First-principles data

Formula	Symmetry	Case	Theory	Remark	Total magnetic moment per atom [μB per atom]
IrCo5Ni4	P3m1	at 2.5 GPa	DFT (r2SCAN)	-	1.3
tetragonal VTa2O6	P42/mnm	-	WC	not the ground state	0.3